Simulation summary

According to r2SCAN on HSE06 geometries, the V_Si-F_C associate in 4H-SiC (space group P63mc) (4H phase, S = 3/2 center at the Si h site and C k site, net charge +2 e, local symmetry close to Cs) (remark: such values missed their lab check; a state with opposed spins is lower; not HSE06's ground state; not corrected for spin contamination; values under 150 MHz may be the supercell's) has an axial ZFS DSS from the spin-spin interaction alone of 1499 MHz and a magnitude of the zero-field splitting parameter E (spin-spin contribution only) of 1 MHz.

At the PBEsol on HSE06 geometries level, the N_O defect in cubic Y2O3 (space group Ia-3) (spin-1 center in the +3 charge state, symmetry close to C1) (remark: such values missed their lab check; this charge is never the stable one; not corrected for spin contamination) shows an axial ZFS DSS from the spin-spin interaction alone of 29144 MHz and a magnitude of the zero-field splitting parameter E (spin-spin contribution only) of 203 MHz.

At the DD-PBE0 on HSE06 geometries level, a vacancy of Ti in rutile TiO2 (space group P42/mnm) (charge 0, spin 1, about C1 symmetry) (remark: such values missed their lab check; the state is in doubt; not corrected for spin contamination) shows an axial ZFS DSS from the spin-spin interaction alone of 52784 MHz and a magnitude of the zero-field splitting parameter E (spin-spin contribution only) of 438 MHz.

At the r2SCAN on HSE06 geometries level, the N_i-B_Ga associate in GaN (charge q = +1, electron spin 1, symmetry ≈ Cs) (remark: such values missed their lab check; not corrected for spin contamination) shows an axial ZFS DSS from the spin-spin interaction alone of 16437 MHz and a magnitude of the zero-field splitting parameter E (spin-spin contribution only) of 249 MHz.